Compound & Space group & Case & Method & Remark & Surface energy σ [J/m^2] \\
\hline
trigonal Sn3AuSe2 & No. 164 & (01-13) surface plane & r2SCAN+rVV10 & - & 0.48 \\
D022 Ni3Ta & No. 139 & (111) surface plane, nonmagnetic calculation & r2SCAN meta-GGA & - & 2.84 \\
triclinic Cd2B2O5 & No. 2 & (10-2) surface plane & r2SCAN meta-GGA & - & 0.46 \\
monoclinic BiInB2O6 & No. 5 & (10-1) surface plane & r2SCAN meta-GGA & perhaps lowered by a distortion & 0.69 \\
CaTm2Se4 & Pnma & (001) surface & r2SCAN meta-GGA & - & 0.41 \\
monoclinic SnGa2Mn2 & No. 12 & (111) surface plane & r2SCAN meta-GGA & - & 0.81 \\
c-In2O3 & - & (111) surface plane & r2SCAN meta-GGA & - & 1.01 \\
cubic ordered Cd0.875Zn0.125Te & No. 216 & (110) surface plane & r2SCAN+rVV10 & - & 0.37 \\
tetragonal TlPt3As & No. 129 & (001) surface plane & r2SCAN+rVV10 & - & 1.01 \\
monoclinic ordered In0.25Al0.75N & No. 8 & (10-1) surface plane & r2SCAN meta-GGA & - & 1.95 \\
orthorhombic Sc2SeS2 & No. 71 & (011) surface plane & r2SCAN meta-GGA & - & 0.41 \\
rhombohedral Pd4Lu3 & No. 148 & (41-50) surface plane & r2SCAN+rVV10 & - & 1.65 \\
tetragonal TiZr3Ca4O12 & No. 107 & (001) surface plane & r2SCAN+rVV10 & may be polar & 1.25 \\
orthorhombic Mg5SrGe2 & No. 71 & (121) surface plane & r2SCAN meta-GGA & - & 0.70 \\
monoclinic HgRbSbSe3 & No. 14 & (100) surface plane & r2SCAN+rVV10 & - & 0.31 \\
hexagonal Ru3YSi2 & No. 191 & (21-31) surface plane & r2SCAN meta-GGA & - & 2.02 \\
monoclinic Pd5Si & No. 12 & (023) surface plane & r2SCAN meta-GGA & - & 1.48 \\
Fe5Ni7 & C2/m & (001) surface & r2SCAN meta-GGA & - & 2.47 \\
tetragonal Ti2ZrGe & No. 86 & (111) surface plane & r2SCAN+rVV10 & - & 2.11 \\
tetragonal PbSe2 & No. 140 & (301) surface plane & r2SCAN+rVV10 & - & 0.48 \\
bcc La & - & (001) surface plane & r2SCAN meta-GGA & - & 0.65 \\
half-Heusler CuMgSb & - & (110) surface plane & r2SCAN+rVV10 & - & 0.99 \\
hexagonal AcN & No. 186 & (0001) surface plane & r2SCAN+rVV10 & may be polar & 0.92 \\
tetragonal SnAuZnCuS4 & No. 82 & (101) surface plane & r2SCAN+rVV10 & perhaps lowered by a distortion & 0.50 \\
Au2InGaO4 & P-3m1 & (10-10) surface & r2SCAN meta-GGA & - & 0.67 \\
tetragonal Au4Ag2Sr & No. 139 & (110) surface plane & r2SCAN meta-GGA & - & 0.72 \\
monoclinic Sb2F7 & No. 11 & (110) surface plane & r2SCAN+rVV10 & - & 0.28 \\
BaSrTi2O6 & P4/mmm & (100) surface & r2SCAN+rVV10 & - & 1.39 \\
orthorhombic ZnPtY & No. 62 & (100) surface plane & r2SCAN meta-GGA & - & 1.40 \\
TaVNi & Amm2 & (211) surface, no spin & r2SCAN meta-GGA & - & 2.98 \\
orthorhombic Cu4Y3Ge4 & No. 71 & (121) surface plane & r2SCAN meta-GGA & - & 1.27 \\
chalcopyrite ZnSnP2 & I-42d & (116) surface & r2SCAN meta-GGA & - & 0.91 \\